Computed values

* Gd₃MnAlS₇ (P6₃), (101̄0) surface, a half-occupied layer of Mn termination above 2 S, from the bulk band edges: r²SCAN ionization potential (IP) 5.05 eV
* delafossite CuGaO$_{2}$ (R$\bar{3}$m, #166), interstitial hydrogen atom (H$_{i}$): DD-RSH-CAM (+1/0) donor level above the valence band 0.68 eV, (+1/0) donor level below the conduction band 2.50 eV, (0/-1) acceptor level above the valence band 3.04 eV, (0/-1) acceptor level below the conduction band 0.14 eV